Simulation summary

| Crystal | Symmetry | Case | Theory | Remark | Result |
|---|---|---|---|---|---|
| a free-standing (100) film of 6 cation layers cut from monoclinic (P21/c) ZrO2 | - | with 2 H2O taken up on each face per 28 Å² cell | r2SCAN+rVV10 | not checked against measurements; sensitive to the arrangement of H | abs(E_vac(top face) − E_vac(bottom face)) 0.00 eV; change in ionization potential relative to the bare film (from the bulk VBM, averaged over both surfaces) -0.99 eV |
| IrTe2 | C2/m | structure optimized with r2SCAN, axes chosen so that a > c > b | LAK + Boltzmann transport with a constant relaxation time | the same calculation in r2SCAN missed its lab check on Hall coefficients for a constant mean free path; so anisotropic that a polycrystal's value can lie far from the mean | direction-averaged ordinary low-field Hall coefficient RH at 295 K (negative for electrons) -1.08 ×10⁻¹⁰ m³/C |